First-principles data

At the r2SCAN meta-GGA level, the P42/mnm phase of SnO2 in which tantalum substitutes for 2.08% of the tin atoms (5.7×10²⁰ dopants per cm³) (periodic array of neutral dopants, at the undoped r2SCAN lattice, site symmetry mmm) (remark: not checked against measurements) shows an average bond length around Ta of 1.997 Å, a length of the shortest bond to tantalum of 1.994 Å, a longest bond length around Ta of 2.003 Å, a Ta off-centering distance of 0.00 Å and a mean bond distance between the atom to be replaced and its first neighbours in the perfect host crystal of 2.064 Å. According to r2SCAN-D4//ωB97X-D3(BJ), gaseous GeH2I2 (name: diiodogermane) (remark: not checked against measurements; probably a little low, as the bonds to iodine come out too short) has a VEA of 0.50 eV and a vertical detachment energy of the anion of 2.80 eV. According to PBEsol on r2SCAN+rVV10 geometries, a shorted capacitor of polar (Pca21) Hf0.5Zr0.5O2 (111) between Ru(0001) electrodes (6 cation planes thick, ordered alloy, hcp Ru strained to fit the film, abrupt single-domain model, polarization counted from cubic fluorite, with 1/2 O added for each outermost cation at its top interface, polarized away from the top interface) (remark: not checked against measurements) has a ΔΦ_Bn (top interface, vs. stoichiometric interface) of 0.44 eV. At the LAK on r2SCAN geometries level, an In atom (neighbours O at 2.10, 2.11, 2.12, 2.15 and 2.21 Å; nearest metal Ga at 3.00 Å; 2.42 Å from the defect) at an O vacancy (charge +1; the missing O was bonded to 2 In and 2 Zn; nearest metals In at 2.1 Å, Zn at 2.4 Å, In at 2.4 Å, Zn at 2.8 Å and Zn at 3.8 Å) in am-InGaZnO4 (remark: not checked against measurements; a learned potential made the glass; it may ionize in a larger cell; the isotropic part lacks core polarization; this form is never the stable one in HSE06) shows an isotropic hyperfine parameter a for In-115 of 147 MHz, a principal hyperfine parameter A_ii of ¹¹⁵In (smallest in magnitude) of 143 MHz, a ¹¹⁵In hyperfine interaction along the principal axis of second-strongest coupling of 145 MHz and a ¹¹⁵In A-tensor principal value (largest by absolute value) of 155 MHz. At the B2GP-PLYP-D3(BJ)//ωB97X-D3(BJ) level, the gas-phase dissociative ionization e⁻ + MgCl(SMe) → MgCl⁺ + SMe + 2 e⁻ (remark: not checked against measurements) shows a thermochemical threshold E_th(0 K) of 10.87 eV. According to DFT (PBEsol), La,F-codoped polar orthorhombic ZrO2 (Pca2₁) with La on 3.12% of cation sites and F on 1.56% of anion sites (stress-free, one quasi-random Zr31LaO63F cell, single domain, axis 1 the long one and 3 along the polarization as counted from fluorite) (remark: not checked against measurements) has a second-order elastic constant C11 of 348 GPa, a second-order elastic constant C22 of 367 GPa, a second-order elastic constant C33 of 353 GPa, a second-order elastic constant C23 of 126 GPa, a second-order elastic constant C13 of 109 GPa and a second-order elastic constant C12 of 142 GPa. According to harmonic transition-state theory on r2SCAN+rVV10//rev-vdW-DF2, the dissociation of star-shaped C4* into CCC* and C* on Al-terminated Al3Ti(110) (star-C4: three bare carbon atoms around a fourth) (remark: the same calculation in rev-vdW-DF2 missed its lab check on barriers) has a log10(k_f/s⁻¹) at 200 °C of 4.9, a log10(k_f/s⁻¹) at 300 °C of 6.4, a log10(k_f/s⁻¹) at 400 °C of 7.5 and a log10 of the site-normalized backward rate constant in s⁻¹ at unit coverages, 300 °C of -5.2. At the RPBE//rev-vdW-DF2 level, the reaction MoH2(EtCp)* → MoH(EtCp)* + H* on Mo(110) (remark: the top lies below the separated reactants or products) shows a barrier height from the adsorbed reactant to the transition state of 0.41 eV. According to PBEsol with a finer k-mesh on r2SCAN+rVV10 geometries, a shorted capacitor of tetragonal (P4mm) BaTiO3 (001) between RuO2-ended SrRuO3(001) electrodes (17 cation planes thick, ending in BaO, cubic perovskite SrRuO3 strained to fit the film, abrupt single-domain model, with Ca in place of all the outermost cations at its top interface) (remark: not checked against measurements) has an energy of the up-polarized state relative to the down-polarized state of -0.02 J m-2. According to r2SCAN molecular dynamics, the recoil ejection of SiCl3 from the surface of pristine Si(100) in the p(2×2) buckled-dimer reconstruction after an uptake of 10.2 Cl atoms nm⁻² (kick along the outward normal to the group SiCl3 as a whole, which has 1 Si-Si bond to the surface and whose Si lies 1.03 Å below the highest atom, 1.18 nm² cell at 0 K, one trajectory after a recoil of 3.347 eV) has a maximum pull-back force F_max(SiCl3) of 2.04 eV/Å, a vertical displacement of SiCl3 at maximum force of 0.930 Å, an angle between the SiCl3 velocity and the surface normal at the moment of escape of 19 deg, a translational kinetic energy of SiCl3 parallel to the surface at the moment of escape of 0.02 eV, a KE_rot + KE_vib of SiCl3 as it clears the surface of 0.06 eV and a slab kinetic energy as SiCl3 clears the surface of 0.31 eV. At the r2SCAN meta-GGA level, wurtzite-structure GaN containing 4.17 at.% magnesium and 4.17 at.% silicon relative to total cations (stress-free, one quasi-random Ga44Mg2Si2N48 cell, single domain) (remark: not checked against measurements) shows a second-order elastic constant C11 of 357 GPa, a second-order elastic constant C12 of 131 GPa, a second-order elastic constant C13 of 95 GPa, a second-order elastic constant C33 of 392 GPa and a second-order elastic constant C44 of 97 GPa. According to B2GP-PLYP-D3(BJ)//ωB97X-D3(BJ), the gas-phase dissociative electron attachment e⁻ + SiMe3(OtBu) → SiMe3⁻ + OtBu (remark: not checked against measurements) has a thermochemical threshold E_th(0 K) of 4.31 eV. At the RPBE//r2SCAN+rVV10 level, the etch reaction CuCl2(s) + 2 NMe3(g) → CuCl2(NMe3)2(g) of CuCl2 in its bulk form [C2/m] (remark: only r2SCAN+rVV10 has a lab check's verdict) shows a ΔE_rxn per atom removed (overall reaction) of -0.51 eV. At the rev-vdW-DF2 level, α-tungsten(VI) chloride (remark: has imaginary modes) shows a closest Cl–Cl separation of 3.258 Å and a shortest Cl-W interatomic distance of 2.304 Å. At the HISS level, interstitial H near the interface of Al2O3 on GaN(0001) (2.0 Å into the amorphous Al2O3 from interface 2, the N face, (000-1), of GaN against Al2O3, bonded to 1 O at charge +1, bonded to 2 Al at charge -1) (remark: one site in one model; shallow levels aren't counted; its depth differs with its charge) shows a thermodynamically stable charge state for E_F at the GaN valence band maximum of 1 e and a stable charge state for the Fermi level at the GaN conduction band minimum of -1 e. According to a collision-limit estimate on PBE0-D3(BJ), the gas-phase reaction CrCp2 → CrCp + Cp (remark: not checked against measurements; a ground state's spin is unsure) has a log10 of an upper bound on the high-pressure rate constant in s⁻¹ at 200 °C of -19.7, a log10 of an upper bound on the high-pressure rate constant in s⁻¹ at 300 °C of -12.7 and a log10 of an upper bound on the high-pressure rate constant in s⁻¹ at 400 °C of -7.8.